polar orthorhombic (Pca21) Hf<sub>0.5</sub>Zr<sub>0.5</sub>O<sub>2</sub> with Ba on 3.12% of the cation sites and W on 3.12% of the cation sites, fully relaxed Hf<sub>15</sub>Zr<sub>15</sub>BaWO<sub>64</sub> supercell, one special quasi-random structure / r2SCAN+rVV10 / effective coordination number (ECN) of W: 6.1 / mean bond length around W: 1.968 angstrom / effective coordination number (ECN) of O: 3.3 / mean bond length around O: 2.128 angstrom